| Formula | Symmetry | Case | Method | Remark | Surface energy σ [J/m²] |
|---|---|---|---|---|---|
| (01-12)-oriented WNbAlMgN4 surface | P3m1, No. 156 | - | r²SCAN | - | 2.48 |
| ScTaCo6 | Fm-3m | (111) surface | r²SCAN | - | 2.14 |
| BaLa3Y2ScHfO12 | P1 | (100) surface | r²SCAN | - | 1.21 |
| (001)-oriented BaClF5 surface | I4/mcm, No. 140 | - | r²SCAN | - | 0.15 |
| (11-21)-oriented GaMn3NbHf surface | P6_3mc, No. 186 | - | r²SCAN | - | 2.17 |
| (0001)-oriented PtRh4Mn5 surface | R-3m, No. 166 | - | r²SCAN | - | 2.30 |
| MnNi3Al4 | R-3m | (10-14) surface | r²SCAN | - | 1.72 |
| BaNdV2O6 | P4/mmm | (110) surface | r²SCAN | - | 1.32 |
| (310)-oriented Sn3AlMn8Nb3Ta surface | Pm-3m, No. 221 | - | r²SCAN | - | 1.66 |
| (111)-oriented Co3MnHf4 surface | Im-3m, No. 229 | - | r²SCAN+rVV10 | - | 2.76 |
| (310)-oriented SnPb3Te4 surface | P4/mmm, No. 123 | - | r²SCAN+rVV10 | - | 0.39 |
| (20-21)-oriented MnO surface | P6_3/mmc, No. 194 | - | r²SCAN+U | may be polar | 1.18 |
| (021)-oriented Mn2Ba2O5 surface | C2, No. 5 | - | r²SCAN | may be polar | 1.00 |
| Mn3Pd | Immm | (10-1) surface | r²SCAN | - | 1.69 |
| (021)-oriented TaRuO5 surface | Pbam, No. 55 | - | r²SCAN | - | 0.74 |
| (211)-oriented V8La4Ba3KO24 surface | P4/mmm, No. 123 | - | r²SCAN | - | 1.28 |
| MoFeSi | Pnma | (012) surface | r²SCAN | - | 2.37 |
| CdZn2TeSe2 | Cc | (22-1) surface | r²SCAN+rVV10 | - | 0.57 |
| (0001)-oriented Ni2Co3Fe5 surface | R-3m, No. 166 | - | r²SCAN | - | 2.48 |
| (110)-oriented NiFe3 surface | P4/mmm, No. 123 | - | r²SCAN | - | 2.58 |
| Mn2Nb5O4 | I4/mmm | (114) surface, no spin | r²SCAN | - | 2.29 |
| AuCrS2 | P63/mmc | (21-30) surface | r²SCAN | - | 0.74 |
| (10-14)-oriented Pd8NiSr3 surface | R3m, No. 160 | - | r²SCAN | - | 1.17 |
| (01-15)-oriented Ba2Sb2Te3 surface | R-3m, No. 166 | - | r²SCAN+rVV10 | - | 0.33 |